Calculated properties

DD-PBE0 on HSE06 geometries predicts that the F–vacancy complex (F$_{i}$–V$_{Si}$) in Si (charge -1, spin 1, about C3v symmetry, nucleus: Si with 4 Si at 2.36 to 2.37 Å, 3.91 Å from the atom with the most spin, mean of 6 alike) has a site spin magnetisation (Voronoi-cell integration) of 0.027 electrons. r²SCAN on HSE06 geometries gives the vacancy–F complex (VSi–FC) in 4H-SiC (4H polytype, charge +1, spin 1, on the hexagonal site of Si and the quasi-cubic site of C, about Cs symmetry, nucleus: Si with 4 C at 1.83 to 1.91 Å, 1.83 Å from the atom with the most spin, mean of 2 alike, the lower in isotropic coupling's size of 2 such) a site spin magnetisation (Voronoi-cell integration) of 0.003 electrons. PBEsol on HSE06 geometries predicts that Co in an interstitial position (Co$_{i}$) in m-HfO$_2$ (charge +1, spin 1, about Ci symmetry, nucleus: Hf with 7 O at 2.04 to 2.24 Å, 3.79 Å from the atom with the most spin, mean of 2 alike) has a site spin magnetisation (Voronoi-cell integration) of 0.003 electrons. PBEsol on HSE06 geometries gives B on Si's site in α-quartz SiO2 (P3221) (charge 0, spin 1/2, about C1 symmetry, nucleus: Si with 4 O at 1.61 to 1.62 Å, 3.54 Å from the atom with the most spin) a site spin magnetisation (Voronoi-cell integration) of 0.000 electrons. PBEsol on HSE06 geometries gives the H–vacancy complex (H$_{i}$–V$_{Si}$) in zinc-blende SiGe (No. 216) (an ordered alloy, charge -2, spin 1/2, about Cs symmetry, nucleus: Si with 4 Ge at 2.40 to 2.43 Å, 4.47 Å from the atom with the most spin, mean of 2 alike) a site spin magnetisation (Voronoi-cell integration) of 0.011 electrons. DD-PBE0 on HSE06 geometries gives the O–C complex (ON–CSi) in β-Si$_3$N$_4$ (charge -2, spin 1/2, on the N site with 3 Si at a mean 1.74 Å, about C1 symmetry, nucleus: Si with 4 N at 1.72 to 1.74 Å, 2.51 Å from the atom with the most spin) a site spin magnetisation (Voronoi-cell integration) of 0.007 electrons. PBEsol on HSE06 geometries gives Al on Si's site next to a vacancy of N in Si2N2O (Cmc21) (charge -1, spin 1/2, about C1 symmetry, nucleus: Si with 1 O at 1.63 Å and 3 N at 1.70 to 1.72 Å, 5.81 Å from the atom with the most spin) a site spin magnetisation (Voronoi-cell integration) of 0.011 electrons. r²SCAN on HSE06 geometries gives an oxygen–hafnium divacancy (VO–VHf) in hafnium zirconium oxide HfZrO$_4$ (No. 7) (polar orthorhombic phase, Hf and Zr in alternate (001) planes, charge -3, spin 1/2, on the O site with 2 Hf and 1 Zr at a mean 2.11 Å, about C1 symmetry, nucleus: Zr with 7 O at 2.04 to 2.28 Å, 3.55 Å from the atom with the most spin) a site spin magnetisation (Voronoi-cell integration) of 0.014 electrons. PBEsol on HSE06 geometries predicts that a Re atom occupying a Ga lattice site (ReGa) in indium gallium zinc oxide InGaZnO$_4$ (No. 10) (Ga and Zn ordered in rows, charge +3, spin 1/2, about Cs symmetry, nucleus: Re with 5 O at 1.79 to 2.08 Å, part of the defect and with the most spin) has a site spin magnetisation (Voronoi-cell integration) of 0.606 electrons. r²SCAN on HSE06 geometries gives a F atom occupying an O lattice site (FO) in rutile (TiO$_2$) (charge 0, spin 1/2, about Cs symmetry, nucleus: Ti with 6 O at 1.88 to 2.01 Å, 2.84 Å from the atom with the most spin) a site spin magnetisation (Voronoi-cell integration) of 0.156 electrons. PBEsol on HSE06 geometries predicts that an As monovacancy (VAs) in gallium arsenide GaAs (charge +2, spin 1/2, about C3v symmetry, nucleus: As with 4 Ga at 2.45 to 2.46 Å, 6.03 Å from the atom with the most spin, mean of 6 alike) (remark: this charge is never the stable one) has a site spin magnetisation (Voronoi-cell integration) of 0.004 electrons. hybrid DFT (HSE06) gives Ti on Zr's site in monoclinic ZrO2 (P21/c) (charge -2, spin 1, about C1 symmetry, nucleus: Ti with 7 O at 2.15 to 2.35 Å, part of the defect and with the most spin) a site spin magnetisation (Voronoi-cell integration) of 1.582 electrons, an atomic s spin population ρ$_s$ (PAW sphere) of 0.008 electrons, a p-orbital spin population in the atom's PAW sphere of 0.011 electrons and a d-orbital spin population in the atom's PAW sphere of 1.483 electrons.